DFT results

formula; symmetry; case; theory; result
Nb3 Pt2 Ti4; P-3m1, No. 164; -; HSE06 hybrid DFT; mean density of states in a window of roughly ±0.4 eV centred on EF 0.489 states/eV per atom
Fe1 Ir1 Nb1 Ni1; Pmmm, No. 47; point defect Pd_Ni, 1 in every 8 substituted; DFT (PBEsol); substitutional energy 0.14 eV